Computed values

compound  space group  case  functional  result
HgGeS  P3m1, No. 156  conduction-band electrons  HSE06+SOC  Seebeck coefficient at 900 K (doping 1e+18 per cm³) -461 μV/K; Seebeck coefficient at 900 K (doping 1e+19 per cm³) -370 μV/K; Seebeck coefficient at 900 K (doping 1e+20 per cm³) -185 μV/K; Seebeck coefficient at 900 K (doping 1e+21 per cm³) -69 μV/K
BaSi$_{6}$ON$_{8}$  Imm2, No. 44  hole-type charge carriers  r²SCAN+SOC  Seebeck coefficient at 900 K (doping 1e+18 per cm³) 821 μV/K; Seebeck coefficient at 900 K (doping 1e+19 per cm³) 623 μV/K; Seebeck coefficient at 900 K (doping 1e+20 per cm³) 424 μV/K; Seebeck coefficient at 900 K (doping 1e+21 per cm³) 227 μV/K
TaCaO$_{2}$N  Pmc2$_{1}$, No. 26  hole-type charge carriers  r²SCAN+SOC  Seebeck coefficient at 900 K (doping 1e+18 per cm³) 742 μV/K; Seebeck coefficient at 900 K (doping 1e+19 per cm³) 543 μV/K; Seebeck coefficient at 900 K (doping 1e+20 per cm³) 345 μV/K; Seebeck coefficient at 900 K (doping 1e+21 per cm³) 147 μV/K
orthorhombic κ-Ga$_{2}$O$_{3}$  -  conduction-band electrons  HSE06+SOC  Seebeck coefficient at 900 K (doping 1e+18 per cm³) -468 μV/K; Seebeck coefficient at 900 K (doping 1e+19 per cm³) -274 μV/K; Seebeck coefficient at 900 K (doping 1e+20 per cm³) -107 μV/K